Computed values

DFT (r2SCAN) predicts that Cd2TiSe2S2 (space group Fmm2, No. 42) (at the lattice parameters of Cd2SnSe2S2) has a static dielectric constant of 11.8.
PET-OMAD-S+D3(BJ) (machine-learned potential) gives ordered Sc0.25Ga0.25Al0.5N (space group R3m, No. 160) an elastic tensor component C44 of 40.65 GPa and a Poisson's ratio (Hill) of 0.328.
hybrid DFT (HSE06) gives ZrRuIrAl (space group F-43m, No. 216) (remark: without LO-TO splitting) a maximum zone-center phonon frequency (no LO-TO splitting) of 288 cm-1.
PET-OMat-S (machine-learned potential) gives Hg2Zn5STe6 (space group R3m) an isotropic shear modulus μ (Hill approximation) of 17.04 GPa, a modulus of elasticity (Hill average) of 44.76 GPa, an elastic tensor component C11 of 62.68 GPa, an elastic tensor component C12 of 27.91 GPa, an elastic tensor component C13 of 24.72 GPa and an elastic tensor component C33 of 81.58 GPa.
optB86b-vdW predicts that Na2YBiTe3Se (space group Pm, No. 6) (+1% (010) biaxial strain) has a calculated electronic band gap of 1.53 eV.
DFT (r2SCAN) gives B11 TiAu (sheared by +1.12% between the [110] and [001] axes) a mean nearest-neighbour (NN) spacing of 2.707 angstrom, a distance from titanium to the closest atom in its first coordination shell of 2.707 angstrom and a maximum first-shell Ti–neighbour separation r_max of 3.325 angstrom.
HISS gives BaCaPd (space group P21/m, No. 11) a calculated electronic band gap of 0.00 eV.
DFT-PBEsol predicts that ordered K2Sn0.5Ge0.5SeTe (space group Pm, No. 6) has a hole effective mass m_h* harmonically averaged over directions of 0.378 m_e, an isotropic shear modulus μ (Hill approximation) of 7.20 GPa, a modulus of elasticity (Hill average) of 18.73 GPa, a Poisson's ratio (Hill) of 0.301 and a longitudinal acoustic velocity (polycrystalline average) of 2.707 km s⁻¹.
PET-OMat-S (machine-learned potential) gives Ta2Se3 (space group P21/m, No. 11) (-3% (010) biaxial strain) a volume per atom of 19.7 Å^3/atom.
DFT (r2SCAN) gives KSe4S4 (space group I-4, No. 82) (remark: doubtful: the cell and its end members may not have kept one structure) a ΔH_mix relative to KS8 (I-4m2) and KSe8 (I-4m2) of 22.54 meV per atom.
DFT (r2SCAN) predicts that Ag2CdGeSeTe3 (space group Cm, No. 8) (+2% uniaxial deformation along [100]) has a strain energy E_s of 1.473 meV per atom and a tension-positive uniaxial stress of 0.763 GPa.
DFT (r2SCAN) predicts that LuZrGe4 (space group Pm, No. 6) has a volume per atom of 19.1 Å^3/atom.
MACE-MPA-0 (machine-learned potential) gives Cu2ZnGeTe4 (space group I-4, No. 82) (-1.5% (001) biaxial strain, out-of-plane dimension fixed) a strain energy E_s of 3.944 meV per atom and an average in-plane stress (σ_xx + σ_yy)/2 (tensile > 0) of -1.531 GPa.
DFT (r2SCAN) gives In2AlP2Bi (space group P-3m1, No. 164) a mass per unit volume of 6.540 g/cm^3, a mean nearest-neighbour (NN) spacing of 2.736 angstrom, a cell length a of 3.797 angstrom, a c of 10.73 angstrom and an average of the 6 shortest interatomic distances from the Bi site of 3.260 angstrom.
hybrid DFT (HSE06) predicts that ordered LaCo4Al0.5Ga0.5 (space group Immm, No. 71) has a calculated electronic band gap of 0.00 eV.
WC predicts that Sn7Ge4Si (space group P3m1, No. 156) (+2.4% (0001) biaxial strain) has a density of states within about 0.4 eV of the Fermi energy of 0.129 states/eV per atom.